Computed values

With r2SCAN+rVV10//rev-vdW-DF2, we obtain for PH3 on the (111) surface of copper (remark: the same calculation in rev-vdW-DF2 missed its lab check on binding energies) a G_ads (harmonic), 10 Pa, 200 °C of 0.10 eV, a G_ads (harmonic), 10 Pa, 300 °C of 0.31 eV and a G_ads (harmonic), 10 Pa, 400 °C of 0.51 eV.
With rev-vdW-DF2, we obtain for Ir(MeCp)(chd) adsorbed on Ir(211) (chd: 1,3-cyclohexadiene) (remark: this method missed its lab check on binding energies; some starts fell apart, so it may be short-lived) a G_ads (harmonic), 10 Pa, 200 °C of -3.44 eV, a G_ads (harmonic), 10 Pa, 300 °C of -3.12 eV and a G_ads (harmonic), 10 Pa, 400 °C of -2.80 eV.
Calculations on HI adsorbed on Al/Rh-terminated RhAl(110) with r2SCAN+rVV10//rev-vdW-DF2 (remark: the same calculation in rev-vdW-DF2 missed its lab check on binding energies; some starts fell apart, so it may be short-lived) yield a G_ads (harmonic), 10 Pa, 200 °C of 0.31 eV, a G_ads (harmonic), 10 Pa, 300 °C of 0.53 eV and a G_ads (harmonic), 10 Pa, 400 °C of 0.74 eV.
With optB88-vdW//rev-vdW-DF2, we obtain for RuOF on the (0001) surface of ruthenium (remark: the same calculation in rev-vdW-DF2 missed its lab check on binding energies) a G_ads (harmonic), 10 Pa, 200 °C of -3.53 eV, a G_ads (harmonic), 10 Pa, 300 °C of -3.26 eV and a G_ads (harmonic), 10 Pa, 400 °C of -2.99 eV.
Calculations on CH3 adsorbed on Rh(111) with optB88-vdW//rev-vdW-DF2 (remark: the same calculation in rev-vdW-DF2 missed its lab check on binding energies) yield a G_ads (harmonic), 10 Pa, 200 °C of -0.80 eV, a G_ads (harmonic), 10 Pa, 300 °C of -0.55 eV and a G_ads (harmonic), 10 Pa, 400 °C of -0.31 eV.
Calculations on cyclo[CH(SiCl3)CHCHCHCH] adsorbed on Ni-terminated δ-Ni2Si(100) (axes b < a < c) with optB88-vdW//rev-vdW-DF2 (remark: the same calculation in rev-vdW-DF2 missed its lab check on binding energies) yield a G_ads (harmonic), 10 Pa, 200 °C of -0.70 eV, a G_ads (harmonic), 10 Pa, 300 °C of -0.40 eV and a G_ads (harmonic), 10 Pa, 400 °C of -0.11 eV.
With RPBE//rev-vdW-DF2, we obtain for AlBrI2 adsorbed on an aluminum-terminated γ-TiAl(110) slab (remark: the same calculation in rev-vdW-DF2 missed its lab check on binding energies; some starts fell apart, so it may be short-lived) a G_ads (harmonic), 10 Pa, 200 °C of 0.07 eV, a G_ads (harmonic), 10 Pa, 300 °C of 0.34 eV and a G_ads (harmonic), 10 Pa, 400 °C of 0.61 eV.
With rev-vdW-DF2, we obtain for Al(CH3CH(CH2)CH3)2Cp/CoAl(110) (Al/Co termination) (remark: this method missed its lab check on binding energies) a G_ads (harmonic), 10 Pa, 200 °C of -1.43 eV, a G_ads (harmonic), 10 Pa, 300 °C of -1.09 eV and a G_ads (harmonic), 10 Pa, 400 °C of -0.74 eV.
Calculations on adsorbed Si3H8 on Sc–Si-terminated ScSi(010) (lattice constants ordered c < a < b) with optB88-vdW//rev-vdW-DF2 (remark: the same calculation in rev-vdW-DF2 missed its lab check on binding energies; some starts fell apart, so it may be short-lived) yield a G_ads (harmonic), 10 Pa, 200 °C of -0.77 eV, a G_ads (harmonic), 10 Pa, 300 °C of -0.45 eV and a G_ads (harmonic), 10 Pa, 400 °C of -0.13 eV.
Calculations on Ni(dmap)2 adsorbed on Al/Ni-terminated NiAl(110) (dmap: 1-dimethylamino-2-propoxide) with r2SCAN+rVV10//rev-vdW-DF2 (remark: the same calculation in rev-vdW-DF2 missed its lab check on binding energies) yield a G_ads (harmonic), 10 Pa, 200 °C of -1.12 eV, a G_ads (harmonic), 10 Pa, 300 °C of -0.85 eV and a G_ads (harmonic), 10 Pa, 400 °C of -0.57 eV.
Calculations on AlH3 on the (111) surface of nickel with optB88-vdW//rev-vdW-DF2 (remark: the same calculation in rev-vdW-DF2 missed its lab check on binding energies) yield a G_ads (harmonic), 10 Pa, 200 °C of -1.14 eV, a G_ads (harmonic), 10 Pa, 300 °C of -0.90 eV and a G_ads (harmonic), 10 Pa, 400 °C of -0.66 eV.
With r2SCAN+rVV10//rev-vdW-DF2, we obtain for CH3Br on the (321) surface of molybdenum (remark: the same calculation in rev-vdW-DF2 missed its lab check on binding energies) a G_ads (harmonic), 10 Pa, 200 °C of -0.08 eV, a G_ads (harmonic), 10 Pa, 300 °C of 0.13 eV and a G_ads (harmonic), 10 Pa, 400 °C of 0.34 eV.
With optB88-vdW//rev-vdW-DF2, we obtain for the NH3–MoSi2(110) adsorption system (tetragonal substrate, molybdenum/silicon surface termination) (remark: the same calculation in rev-vdW-DF2 missed its lab check on binding energies) a G_ads (harmonic), 10 Pa, 200 °C of -0.05 eV, a G_ads (harmonic), 10 Pa, 300 °C of 0.17 eV and a G_ads (harmonic), 10 Pa, 400 °C of 0.38 eV.
With optB88-vdW//rev-vdW-DF2, we obtain for adsorbed SiH3Cl on Ni–Si-terminated NiSi(010) (lattice constants ordered b < a < c) (remark: the same calculation in rev-vdW-DF2 missed its lab check on binding energies; some starts fell apart, so it may be short-lived) a G_ads (harmonic), 10 Pa, 200 °C of 0.37 eV, a G_ads (harmonic), 10 Pa, 300 °C of 0.62 eV and a G_ads (harmonic), 10 Pa, 400 °C of 0.86 eV.
With r2SCAN+rVV10//rev-vdW-DF2, we obtain for cyclo[CH2CH2CH2CH2CH2] on the Al termination of θ-CuAl2(001) (remark: the same calculation in rev-vdW-DF2 missed its lab check on binding energies) a G_ads (harmonic), 10 Pa, 200 °C of 0.74 eV, a G_ads (harmonic), 10 Pa, 300 °C of 0.96 eV and a G_ads (harmonic), 10 Pa, 400 °C of 1.18 eV.
Calculations on Al(C2H5)3* on Al/Ir-terminated IrAl(110) with r2SCAN+rVV10//rev-vdW-DF2 (remark: the same calculation in rev-vdW-DF2 missed its lab check on binding energies; a bond is so stretched that an adsorbate may be little more than its pieces; some starts fell apart, so it may be short-lived) yield a G_ads (harmonic), 10 Pa, 200 °C of -0.87 eV, a G_ads (harmonic), 10 Pa, 300 °C of -0.57 eV and a G_ads (harmonic), 10 Pa, 400 °C of -0.28 eV.
Calculations on Rh(CH2CHCH2)3 on Si-terminated RhSi(011) (MnP prototype, axes b < a < c) with rev-vdW-DF2 (remark: this method missed its lab check on binding energies) yield a G_ads (harmonic), 10 Pa, 200 °C of 0.10 eV, a G_ads (harmonic), 10 Pa, 300 °C of 0.38 eV and a G_ads (harmonic), 10 Pa, 400 °C of 0.67 eV.
With optB88-vdW//rev-vdW-DF2, we obtain for SiH3Br* on Si-terminated Mo5Si3(110) (remark: the same calculation in rev-vdW-DF2 missed its lab check on binding energies) a G_ads (harmonic), 10 Pa, 200 °C of -0.01 eV, a G_ads (harmonic), 10 Pa, 300 °C of 0.24 eV and a G_ads (harmonic), 10 Pa, 400 °C of 0.49 eV.
With r2SCAN+rVV10//rev-vdW-DF2, we obtain for HI adsorbate on the silicon-terminated (112) face of tetragonal-phase WSi2 (remark: the same calculation in rev-vdW-DF2 missed its lab check on binding energies; some starts fell apart, so it may be short-lived) a G_ads (harmonic), 10 Pa, 200 °C of 0.70 eV, a G_ads (harmonic), 10 Pa, 300 °C of 0.91 eV and a G_ads (harmonic), 10 Pa, 400 °C of 1.13 eV.
With optB88-vdW//rev-vdW-DF2, we obtain for adsorbed Br atom on HfN(100) with mixed Hf–N termination (remark: the same calculation in rev-vdW-DF2 missed its lab check on binding energies; the program warned about an electronic state) a G_ads (harmonic), 10 Pa, 200 °C of -3.38 eV, a G_ads (harmonic), 10 Pa, 300 °C of -3.18 eV and a G_ads (harmonic), 10 Pa, 400 °C of -2.98 eV.
Calculations on SiH2I2 adsorbed on Si-terminated C54-TiSi2(111) with r2SCAN+rVV10//rev-vdW-DF2 (remark: the same calculation in rev-vdW-DF2 missed its lab check on binding energies; a pose with a barely broken bond is lower; some starts fell apart, so it may be short-lived) yield a G_ads (harmonic), 10 Pa, 200 °C of 0.78 eV, a G_ads (harmonic), 10 Pa, 300 °C of 1.03 eV and a G_ads (harmonic), 10 Pa, 400 °C of 1.29 eV.
With rev-vdW-DF2, we obtain for AlH2(N(CH3)2) adsorbed on W(110) (remark: this method missed its lab check on binding energies) a G_ads (harmonic), 10 Pa, 200 °C of -2.02 eV, a G_ads (harmonic), 10 Pa, 300 °C of -1.73 eV and a G_ads (harmonic), 10 Pa, 400 °C of -1.45 eV.
Calculations on CH3NCH2 on Si-terminated TiSi(210) (b < c < a setting) with optB88-vdW//rev-vdW-DF2 (remark: the same calculation in rev-vdW-DF2 missed its lab check on binding energies) yield a G_ads (harmonic), 10 Pa, 200 °C of -0.29 eV, a G_ads (harmonic), 10 Pa, 300 °C of -0.01 eV and a G_ads (harmonic), 10 Pa, 400 °C of 0.26 eV.
Calculations on SiCl3I on Si-terminated HfSi(210) (b < c < a setting) with RPBE//rev-vdW-DF2 (remark: the same calculation in rev-vdW-DF2 missed its lab check on binding energies; an adsorbate has partly split) yield a G_ads (harmonic), 10 Pa, 200 °C of 0.50 eV, a G_ads (harmonic), 10 Pa, 300 °C of 0.76 eV and a G_ads (harmonic), 10 Pa, 400 °C of 1.01 eV.
Calculations on SiCl3CH2CHCH2* on Si-terminated NiSi2(111) with optB88-vdW//rev-vdW-DF2 (remark: the same calculation in rev-vdW-DF2 missed its lab check on binding energies) yield a G_ads (harmonic), 10 Pa, 200 °C of 0.25 eV, a G_ads (harmonic), 10 Pa, 300 °C of 0.55 eV and a G_ads (harmonic), 10 Pa, 400 °C of 0.86 eV.
Calculations on ring fragment cyclo[C(CHCH3)CHCHCHCH] adsorbed on the Al-terminated RuAl(100) facet with RPBE//rev-vdW-DF2 (remark: the same calculation in rev-vdW-DF2 missed its lab check on binding energies) yield a G_ads (harmonic), 10 Pa, 200 °C of 0.00 eV, a G_ads (harmonic), 10 Pa, 300 °C of 0.29 eV and a G_ads (harmonic), 10 Pa, 400 °C of 0.58 eV.
Calculations on Al(CH3)ClI adsorbed on Al/Sc-terminated Al3Sc(111) with optB88-vdW//rev-vdW-DF2 (remark: the same calculation in rev-vdW-DF2 missed its lab check on binding energies; some starts fell apart, so it may be short-lived) yield a G_ads (harmonic), 10 Pa, 200 °C of -0.75 eV, a G_ads (harmonic), 10 Pa, 300 °C of -0.48 eV and a G_ads (harmonic), 10 Pa, 400 °C of -0.22 eV.